formula	symmetry	case	theory	remark	result
trigonal Ag2Ca3Sb4Sn2	P-3m1	-	DFT (LDA)	-	density of states within about 0.4 eV of the Fermi level 0.171 states/eV per atom
orthorhombic Cu4LiNi7	Pmm2	-	optB88-vdW	-	density of states within about 0.4 eV of the Fermi level 1.176 states/eV per atom; spin polarisation near the Fermi level -27.28 %; largest spin moment on one atom 0.339 μB
orthorhombic Co2Hf3Pt2Si5	Pmm2	-	DFT-r2SCAN	-	density of states within about 0.4 eV of the Fermi level 0.451 states/eV per atom
ScCu2Zn	Pm-3m	-	OFR2	-	density of states within about 0.4 eV of the Fermi level 0.511 states/eV per atom
Ga5Sb3N5As3	Pm	on the lattice of Ga5Al3N5As3	r2SCAN-L	-	density of states within about 0.4 eV of the Fermi level 0.260 states/eV per atom
γ-tungsten oxide (O49W18)	-	+0.75% biaxial strain in the (001) plane	DFT-PBEsol	-	density of states within about 0.4 eV of the Fermi level 0.190 states/eV per atom; energy relative to the unstrained cell 2.245 meV/atom; mean in-plane stress, positive in tension 3.596 GPa
tetragonal CuGe2Ir4Mn	P4/mmm	-	DFT-r2SCAN	not the ground state	density of states within about 0.4 eV of the Fermi level 0.311 states/eV per atom; largest spin moment on one atom 3.881 μB
monoclinic MnNb2Te4	C2/m	spins parallel	DFT-r2SCAN	-	density of states within about 0.4 eV of the Fermi level 0.383 states/eV per atom; spin polarisation near the Fermi level 19.09 %; largest spin moment on one atom 4.267 μB
Al	R-3m	-	DFT-r2SCAN	-	density of states within about 0.4 eV of the Fermi level 0.211 states/eV per atom
tetragonal Ag2CrPd9	P4/mmm	no spin	DFT-r2SCAN	-	density of states within about 0.4 eV of the Fermi level 1.231 states/eV per atom; energy relative to the ferromagnetic start 1396 meV per Cr atom
rhombohedral CuInSe	R-3m	-	DFT-PBEsol	doubtful: the k-mesh, or the interpolation on it, may be too coarse	density of states within about 0.4 eV of the Fermi level 0.344 states/eV per atom
monoclinic GeMo2Si3Ta4Zr2	C2	-	N12	-	density of states within about 0.4 eV of the Fermi level 0.715 states/eV per atom